First-principles data

(100) Au$_2$PrSi$_2$ surface in I4/mmm, tetragonal, film 8.5 angstroms in thickness; DFT (PBEsol) (remark: doubtful: the run may have ended in a false, metastable or unconverged electronic or spin state); surface energy: 1.33 J/m²
ZnTe in P6$_{4}$22, Re-for-Zn substitution (Re$_\text{Zn}$), 1 in 12; BEEF-vdW; net spin moment of the cell: 1 μB; largest spin moment on one atom: 0.781 μB
TiNi$_{4}$Cu$_{3}$ in I4/mmm; hybrid DFT (HSE06); density of states within about 0.2 eV of the Fermi level: 0.380 states/eV per atom
ordered In$_{0.5}$Ga$_{0.5}$Se in Pmm2, Ge-for-Ga substitution (Ge$_\text{Ga}$) (site 2 of 2), 1 in 8; DFT-LDA (remark: doubtful: it includes the strain energy of another functional's geometry); substitution energy: 1.46 eV
Hf$_{2}$ZrIn$_{3}$ in Cmmm, (010) surface, 19.7 Å film; SOGGA (remark: doubtful); density of states within about 0.2 eV of the Fermi level: 0.699 states/eV per atom
Ca$_{6}$PdAu$_{5}$ in Cmmm, (010) surface, 22.6 Å film; r2SCAN+SOC; density of states within about 0.2 eV of the Fermi level: 0.609 states/eV per atom
La$_{4}$P$_{3}$F in Cmmm, Se-for-P substitution (Se$_\text{P}$) (site 2 of 2), 1 in 12; GAM (remark: doubtful: the cells may differ in a second way, such as a distortion that only some of them made, so their differences needn't come from the stated change); density of states within about 0.4 eV of the Fermi level: 0.948 states/eV per atom
Y$_{8}$InSe$_{4}$ in I4/m, (101) surface, 3.8 Å film; DFT (PBEsol); surface energy: 1.05 J/m²
Mo3Pt2Cu3 in P-4m2, neutral Mo-on-Cu antisite (next to 4 Cu, 4 Mo and 4 Pt), 32-atom cell; optB86b-vdW; density of states within about 0.4 eV of the Fermi level: 0.658 states/eV per atom
BaPtBi in P$\bar{6}$m2, La-for-Ba substitution (La$_\text{Ba}$), 1 in 8; SOGGA; substitution energy: -0.37 eV
ZrTiTe$_{3}$ in P2$_{1}$/m, (010) surface, 7.6 Å film; hybrid DFT (HSE06) (remark: doubtful: it includes the strain energy of another functional's geometry); surface energy: 0.62 J/m²
WMoS$_{3}$Se in Pmc2$_{1}$; HSE06+D3; lattice constant a: 3.172 Å; lattice constant b: 5.488 Å; lattice constant c: 12.72 Å; density: 6.822 g/cm³; mean distance to the nearest neighbour: 2.403 Å; mean spacing of the layers: 6.362 Å